Computed values

InGaZnO$_4$ quenched into the amorphous state at 270 K ps⁻¹, O atom (bonded to 1 In, 1 Ga and 1 Zn; 1.53 Å from the defect) at interstitial H (charge +1; as a hydroxyl; nearest metals In at 2.4 Å, In at 2.6 Å, Zn at 2.8 Å, Zn at 2.8 Å and Ga at 2.8 Å) by r²SCAN (remark: such values missed their lab check; a learned potential made the glass) => quadrupole coupling C_Q of ¹⁷O 2.00 MHz, field-gradient asymmetry η 0.47
the reaction Ru(PhEt)(chd)* + O* → Ru(cyclo[CH2CHCHCHCHCH])(PhEt)* + OH* on Ru(0001) precovered with 7.5 O per nm², 1.59 nm² cell, PhEt: ethylbenzene, chd: 1,3-cyclohexadiene by optB88-vdW//rev-vdW-DF2 (remark: the same calculation in rev-vdW-DF2 missed its lab check on clean surfaces' barriers; the clean surface's cell may differ in width) => energy of the transition state less that on the clean surface, both relative to the gas -0.10 eV
an O vacancy in a stack of monoclinic HfO2(010) between TiN(001) electrodes, 9.4 Å from the electrode's outer plane at interface 2, in the monoclinic HfO2, at a site bonded to 4 Hf, 9.4×10¹³ per cm² by HSE06 (remark: one site in one model) => charge state at the electrode's Fermi level 0.00 e, number of Bader electrons that the electrode gains from the defect 0.00, shortest distance across the vacancy, Hf-Hf 3.41 Å
SiBr$_2$ on tetragonal WSi$_2$(112) with Si termination by r2SCAN+rVV10//rev-vdW-DF2 (remark: the same calculation in rev-vdW-DF2 missed its lab check) => adsorption energy (negative if bound) -2.68 eV, formation energy (against HBr(g), SiH4(g) and H2(g)) -2.62 eV
Mo(110) precovered with 0.5 ML O in threefold hollow sites (2×1), with 7.2 Cl/nm² then adsorbed, removal of one surface atom as MoO2Cl2(g), surface area of 1.12 nm² per cell by rev-vdW-DF2//r2SCAN+rVV10 (remark: not checked against measurements; a rebuilt layer, which a real surface needn't reach; an upper bound) => removal energy (at the easiest site found, with any ligands taken from the surface) 2.80 eV
amorphous In-Zn-O with In:Zn = 2:1, O atom (neighbours Zn at 1.95 Å (which has 4 O), In at 2.15 Å (6 O), In at 2.22 Å (4 O), In at 2.23 Å (6 O); 3.39 Å from the defect) at an O vacancy (charge +1; the missing O was bonded to 4 In; nearest metals In at 2.0 Å, In at 2.3 Å, In at 2.4 Å, In at 2.8 Å and Zn at 3.7 Å) by r²SCAN (remark: not checked against measurements; a learned potential made the glass; the structure isn't a minimum in HSE06; it may ionize in a larger cell; this form is never the stable one in HSE06) => isotropic ¹⁷O hyperfine coupling -29.8 MHz, principal ¹⁷O hyperfine value (smallest in size) -22.4 MHz, principal ¹⁷O hyperfine value (middle in size) -22.5 MHz, principal ¹⁷O hyperfine value (largest in size) -44.4 MHz
gaseous BMeCl, name: chloro(methyl)boron by ωB97X-D3(BJ) => zero-point energy 1.074 eV, lowest harmonic wavenumber 61 cm-1, highest harmonic wavenumber 3157 cm-1
amorphous In-Ga-O with In:Ga = 1:1, O atom (bonded to 1 In and 2 Ga; 3.08 Å from the defect) at an O vacancy (charge 0; the missing O was bonded to 1 In and 2 Ga; nearest metals Ga at 1.5 Å, Ga at 1.6 Å, In at 2.3 Å, In at 3.5 Å and Ga at 3.6 Å) by r²SCAN (remark: such values missed their lab check; a learned potential made the glass; includes a lasting rearrangement of the glass) => quadrupole coupling C_Q of ¹⁷O 4.87 MHz, field-gradient asymmetry η 0.35
vapor-phase elimination of atomic Br from ScBr$_3$ to give ScBr$_2$ by r2SCAN-D4//ωB97X-D3(BJ) (remark: not checked against measurements) => bond dissociation energy at 0 K 4.58 eV
cubic gallium phosphide, vacancy on the P sublattice paired with a vacancy on the Ga sublattice, charge +2, spin 1, about Cs symmetry, nucleus: P with 4 Ga at 2.36 to 2.38 Å, 6.61 Å from the atom with the most spin, mean of 2 alike by r2SCAN on HSE06 geometries => net spin on the atom (in its Voronoi cell) 0.042 electrons
gaseous CF3CH2CH3, name: 1,1,1-trifluoropropane by binary-encounter-Bethe (BEB) theory on Hartree-Fock orbitals with an ωB97M-V threshold (remark: not checked against measurements) => total electron-impact ionization cross section at 15 eV 0.302 Å², total electron-impact ionization cross section at 20 eV 1.52 Å², total electron-impact ionization cross section at 30 eV 4.41 Å², total electron-impact ionization cross section at 50 eV 7.59 Å², total electron-impact ionization cross section at 70 eV 8.80 Å², total electron-impact ionization cross section at 100 eV 9.21 Å²
fluorinated monoclinic HfO$_2$($\bar{1}$11) surface (18.3 F/nm²), surface Hf atom (bonded to 4 F and O, and to 2 N of the adsorbate; 0.1 Å below the adsorbate-free surface's top heavy atom) beside intact adsorbed SiMe2(NMe2)2, surface concentration Γ = 0.76 nm⁻² by HSE06 ΔSCF on r2SCAN+rVV10 geometries (remark: its lab check passed, but had no case like this; the surface is metastable, as it has a lower form; its calibration, in a metal, may not carry over; a bond of the surface opens; less sure for a transition metal in a compound) => core-level Hf 4f7/2 binding energy (from the vacuum level of the adsorbate-free surface, calibrated to one measured line) 25.05 eV
nickel monosilicide (NiSi) (space group Pnma), In dopant on a Si site by r²SCAN => relaxation volume (192-site supercell) 8.9 Å³, distance from the defect atom to the nearest Ni atom 2.47 Å, displacement of the In defect atom from the center of its site 0.12 Å, Bader charge of the In defect atom 0.59 e
initially bare anatase TiO2(101), after replacing 0.9 O per nm² by S, surface area of 1.16 nm² per cell by r2SCAN+rVV10 => highest occupied level of the slab's upper half (relative to vacuum) -6.89 eV, lowest unoccupied level of the slab's upper half (relative to vacuum) -5.17 eV
splitting of chemisorbed CH$_3$F into adsorbed CH$_3$ and a fluorine adatom on Al-terminated θ-CuAl$_2$(001) by harmonic transition-state theory on optB88-vdW//rev-vdW-DF2 (remark: the same calculation in rev-vdW-DF2 missed its lab check on barriers; a structure isn't fully relaxed) => log10 of the forward rate constant in s⁻¹ (200 °C) 10.0, log10 of the forward rate constant in s⁻¹ (300 °C) 10.5, log10 of the forward rate constant in s⁻¹ (400 °C) 10.8, log10 of the backward rate constant in s⁻¹ (300 °C, per site at unit coverages) -12.2, log10 of the reaction probability per collision from the gas (300 °C) -1.7
gas-phase reaction ZrCl4(thf) → ZrCl4 + THF, thf: tetrahydrofuran by a collision-limit estimate on ωB97M-V//PBE0-D3(BJ) (remark: not checked against measurements) => log10 of an upper bound on the high-pressure rate constant in s⁻¹ (200 °C) 7.9, log10 of an upper bound on the high-pressure rate constant in s⁻¹ (300 °C) 9.6, log10 of an upper bound on the high-pressure rate constant in s⁻¹ (400 °C) 10.8